Simulation summary

hcp-Ru STGB (11-21)[1-100] with Ge solute, Ru substitutional site, 0.7 Å off the boundary plane, 1 solute/0.84 nm² by r2SCAN meta-GGA (remark: this method missed its lab check) => segregation energy from a substitutional site in bulk Ru (negative if bound) -0.72 eV